Computed values

Q: What does DFT (PBE) give for EuMnO₂ (R-3m, No. 166) (remark: not the ground state; doubtful)?
A: The density of states within about 0.2 eV of the Fermi energy is 0.903 states/eV per atom and the electron spin polarization in an energy window around E_F is 63.88 %.

Task: estimate the rev-vdW-DF2 result for a (11-20)-oriented surface of WSiC₂ (R3m, No. 160) (9.3 Å thick layer).
Answer: density of states within about 0.2 eV of the Fermi energy 0.395 states/eV per atom

Task: estimate the RPBE result for a (110)-oriented surface of L10 AuCu (P4/mmm, No. 123) (8.0 Å thick layer) (remark: doubtful).
Answer: density of states within about 0.2 eV of the Fermi energy 0.284 states/eV per atom

Task: estimate the DFT (PBEsol) result for a (110)-oriented surface of half-Heusler MgCuSn (4.4 Å thick layer) (remark: doubtful).
Answer: density of states within about 0.2 eV of the Fermi energy 0.523 states/eV per atom

Task: estimate the DFT (PBEsol) result for the (010) surface of SrGa2Al2 (Imm2) (4.5 Å film).
Answer: density of states within about 0.2 eV of the Fermi energy 0.601 states/eV per atom

Task: estimate the DFT (PBE) result for HfSTe (P6₃mc, No. 186) (remark: doubtful).
Answer: density of states within about 0.2 eV of the Fermi energy 0.282 states/eV per atom

Task: estimate the r2SCAN meta-GGA result for the (100) surface of TiNbGeSi3 (C2) (8.4 Å film).
Answer: density of states within about 0.2 eV of the Fermi energy 0.483 states/eV per atom

Q: What does DFT-LDA give for a (11-20)-oriented surface of NiCuAl₃ (P3m1, No. 156) (8.1 Å thick layer)?
A: The density of states within about 0.2 eV of the Fermi energy is 0.325 states/eV per atom.

Task: estimate the PBE+D3(BJ) result for a two-dimensional crystal of Bi2Te3-type indium(III) telluride (3L).
Answer: density of states within about 0.2 eV of the Fermi energy 0.321 states/eV per atom

Task: estimate the r2SCAN meta-GGA result for Ag2Cd (Immm).
Answer: density of states within about 0.2 eV of the Fermi energy 0.287 states/eV per atom

Task: estimate the PW91 result for B2 cobalt aluminide (Pm-3m, No. 221).
Answer: density of states within about 0.2 eV of the Fermi energy 0.407 states/eV per atom

Task: estimate the PBE+rVV10L result for a (001) surface slab of nickel monosilicide (approx. thickness 14 Å, Pd instead of the outermost Ni).
Answer: density of states within about 0.2 eV of the Fermi energy 0.333 states/eV per atom